β-Si3N4, B–Ge complex (B(Si)–Ge(Si)) by r2SCAN meta-GGA (remark: some electrons of B_Si–Ge_Si(-3) may be the host's own) => metastable E(2-/3-) - E_VBM 3.66 eV
ferroelectric orthorhombic HfO2, W replacing Hf (W(Hf)) by PBE0 (remark: some electrons of W_Hf(-6) may be the host's own; W_Hf(-6) may not be converged; the host may rearrange around W_Hf(-6)) => metastable E(5-/6-) - E_VBM 6.18 eV